r2SCAN+rVV10 predicts that the etch step (*Ge)2(*GeF)GeF + HF(g) → (*Ge)2GeF2 + *GeHF (HF breaking the Ge-Ge dimer bond) on Ge(100)-(2×1), with one F on each dimer atom (1.28 nm² cell) has a Ge-F distance at the transition state (a bond that the reaction forms) of 2.13 Å, a Ge-H distance at the transition state (a bond that the reaction forms) of 2.37 Å, a fluorine–hydrogen separation in the transition state for the bond that breaks of 0.97 Å and a TS bond distance of the Ge–Ge bond cleaved in the reaction of 3.23 Å.